{"formula": "TiIn3Y3Te8", "sg": "#166", "xc": "r2SCAN+rVV10", "Y 4d partial density of states at the Fermi level per eV per Y atom": 0.076, "In 5s partial density of states at the Fermi level per eV per In atom": 0.088, "In 5p partial density of states at the Fermi level per eV per In atom": 0.018, "Ti 3d partial density of states at the Fermi level per eV per Ti atom": 0.82, "Te 5s partial density of states at the Fermi level per eV per Te atom": 0.003, "Te 5p partial density of states at the Fermi level per eV per Te atom": 0.056}
{"formula": "Sc2CoRh", "sg": "P4/mmm", "xc": "DFT-r2SCAN", "Sc 3d partial density of states at the Fermi level per eV per Sc atom": 0.20, "Co 3d partial density of states at the Fermi level per eV per Co atom": 0.11, "Rh 4d partial density of states at the Fermi level per eV per Rh atom": 0.18}
{"formula": "AuPd9Fe2", "sg": "#123", "xc": "DFT-r2SCAN", "Fe 3d partial density of states at the Fermi level per eV per Fe atom": 0.38, "Pd 4d partial density of states at the Fermi level per eV per Pd atom": 0.66, "Au 5d partial density of states at the Fermi level per eV per Au atom": 0.19}
{"formula": "Mn6LaGe6", "sg": "#71", "xc": "DFT-r2SCAN", "La 5d partial density of states at the Fermi level per eV per La atom": 0.37, "La 4f partial density of states at the Fermi level per eV per La atom": 0.066, "Mn 3d partial density of states at the Fermi level per eV per Mn atom": 0.42, "Ge 4s partial density of states at the Fermi level per eV per Ge atom": 0.030, "Ge 4p partial density of states at the Fermi level per eV per Ge atom": 0.18}
{"formula": "Pt2ScY2", "sg": "#127", "xc": "DFT-r2SCAN", "Y 4d partial density of states at the Fermi level per eV per Y atom": 0.58, "Sc 3d partial density of states at the Fermi level per eV per Sc atom": 0.84, "Pt 5d partial density of states at the Fermi level per eV per Pt atom": 0.11}
{"formula": "Sr2NiRhZn6", "sg": "Fm-3m", "xc": "DFT-r2SCAN", "Sr 4d partial density of states at the Fermi level per eV per Sr atom": 0.55, "Ni 3d partial density of states at the Fermi level per eV per Ni atom": 0.30, "Rh 4d partial density of states at the Fermi level per eV per Rh atom": 0.26, "Zn 3d partial density of states at the Fermi level per eV per Zn atom": 0.005}
{"formula": "Cr5NiS8", "sg": "#2", "xc": "DFT-r2SCAN", "Ni 3d partial density of states at the Fermi level per eV per Ni atom": 0.66, "Cr 3d partial density of states at the Fermi level per eV per Cr atom": 0.28, "S 3p partial density of states at the Fermi level per eV per S atom": 0.089}
{"formula": "Ir5Sc2Ge", "sg": "#55", "xc": "DFT-r2SCAN", "Sc 3d partial density of states at the Fermi level per eV per Sc atom": 0.13, "Ir 5d partial density of states at the Fermi level per eV per Ir atom": 0.25, "Ge 4s partial density of states at the Fermi level per eV per Ge atom": 0.018, "Ge 4p partial density of states at the Fermi level per eV per Ge atom": 0.13}
{"formula": "Pd5CoP", "sg": "#123", "xc": "DFT-r2SCAN", "Co 3d partial density of states at the Fermi level per eV per Co atom": 0.27, "Pd 4d partial density of states at the Fermi level per eV per Pd atom": 0.17, "P 3p partial density of states at the Fermi level per eV per P atom": 0.30}
{"formula": "Au2Pt8Ni", "sg": "#12", "xc": "DFT-r2SCAN", "Ni 3d partial density of states at the Fermi level per eV per Ni atom": 0.65, "Pt 5d partial density of states at the Fermi level per eV per Pt atom": 1.05, "Au 5d partial density of states at the Fermi level per eV per Au atom": 0.26}
{"formula": "BiZnMg3", "sg": "#11", "xc": "DFT-r2SCAN", "Zn 3d partial density of states at the Fermi level per eV per Zn atom": 0.005, "Bi 6s partial density of states at the Fermi level per eV per Bi atom": 0.013, "Bi 6p partial density of states at the Fermi level per eV per Bi atom": 0.22}
{"formula": "ytterbium(II) fluoride (YbF2)", "sg": "#136", "xc": "DFT-r2SCAN", "Yb 5d partial density of states at the Fermi level per eV per Yb atom": 0.010, "Yb 4f partial density of states at the Fermi level per eV per Yb atom": 2.44, "F 2p partial density of states at the Fermi level per eV per F atom": 0.011}
{"formula": "InPdCoSc", "sg": "#216", "xc": "DFT-r2SCAN", "Sc 3d partial density of states at the Fermi level per eV per Sc atom": 0.50, "Co 3d partial density of states at the Fermi level per eV per Co atom": 0.22, "Pd 4d partial density of states at the Fermi level per eV per Pd atom": 0.13, "In 5s partial density of states at the Fermi level per eV per In atom": 0.025, "In 5p partial density of states at the Fermi level per eV per In atom": 0.28}
{"formula": "Rh4Ba3Si16", "sg": "#139", "xc": "DFT-r2SCAN", "Ba 5d partial density of states at the Fermi level per eV per Ba atom": 0.27, "Rh 4d partial density of states at the Fermi level per eV per Rh atom": 0.31, "Si 3p partial density of states at the Fermi level per eV per Si atom": 0.38}
{"formula": "La6Ge2SbTe3", "sg": "#12", "xc": "r2SCAN+rVV10", "La 5d partial density of states at the Fermi level per eV per La atom": 0.35, "La 4f partial density of states at the Fermi level per eV per La atom": 0.041, "Ge 4s partial density of states at the Fermi level per eV per Ge atom": 0.001, "Ge 4p partial density of states at the Fermi level per eV per Ge atom": 0.085, "Sb 5s partial density of states at the Fermi level per eV per Sb atom": 0.001, "Sb 5p partial density of states at the Fermi level per eV per Sb atom": 0.057}
{"formula": "Al4MgLa", "sg": "#191", "xc": "DFT-r2SCAN", "La 5d partial density of states at the Fermi level per eV per La atom": 0.61, "La 4f partial density of states at the Fermi level per eV per La atom": 0.050, "Al 3p partial density of states at the Fermi level per eV per Al atom": 0.27}
{"formula": "Sc6ZnAs2", "sg": "P-62m", "xc": "DFT-r2SCAN", "Sc 3d partial density of states at the Fermi level per eV per Sc atom": 0.57, "Zn 3d partial density of states at the Fermi level per eV per Zn atom": 0.020, "As 4s partial density of states at the Fermi level per eV per As atom": 0.005, "As 4p partial density of states at the Fermi level per eV per As atom": 0.067}
{"formula": "Sc3MgFe8", "sg": "R3m", "xc": "DFT-r2SCAN", "Sc 3d partial density of states at the Fermi level per eV per Sc atom": 0.41, "Fe 3d partial density of states at the Fermi level per eV per Fe atom": 0.46}
{"formula": "VMnLa2S6", "sg": "#14", "xc": "DFT-r2SCAN", "La 5d partial density of states at the Fermi level per eV per La atom": 0.012, "La 4f partial density of states at the Fermi level per eV per La atom": 0.004, "Mn 3d partial density of states at the Fermi level per eV per Mn atom": 0.10, "V 3d partial density of states at the Fermi level per eV per V atom": 0.23, "S 3p partial density of states at the Fermi level per eV per S atom": 0.047}
{"formula": "AlIn2Pd8", "sg": "#71", "xc": "DFT-r2SCAN", "Pd 4d partial density of states at the Fermi level per eV per Pd atom": 0.19, "In 5s partial density of states at the Fermi level per eV per In atom": 0.063, "In 5p partial density of states at the Fermi level per eV per In atom": 0.33, "Al 3p partial density of states at the Fermi level per eV per Al atom": 0.32}
{"formula": "AgSc5", "sg": "#8", "xc": "DFT-r2SCAN", "Sc 3d partial density of states at the Fermi level per eV per Sc atom": 0.65, "Ag 4d partial density of states at the Fermi level per eV per Ag atom": 0.053}
{"formula": "AlMn2Y", "sg": "#26", "xc": "DFT-r2SCAN", "Y 4d partial density of states at the Fermi level per eV per Y atom": 0.28, "Mn 3d partial density of states at the Fermi level per eV per Mn atom": 0.29, "Al 3p partial density of states at the Fermi level per eV per Al atom": 0.17}
{"formula": "Zr2Te3", "sg": "#12", "xc": "r2SCAN+rVV10", "Zr 4d partial density of states at the Fermi level per eV per Zr atom": 1.11, "Te 5s partial density of states at the Fermi level per eV per Te atom": 0.006, "Te 5p partial density of states at the Fermi level per eV per Te atom": 0.12}
{"formula": "Al4Ag2La", "sg": "#65", "xc": "DFT-r2SCAN", "La 5d partial density of states at the Fermi level per eV per La atom": 0.85, "La 4f partial density of states at the Fermi level per eV per La atom": 0.11, "Ag 4d partial density of states at the Fermi level per eV per Ag atom": 0.067, "Al 3p partial density of states at the Fermi level per eV per Al atom": 0.33}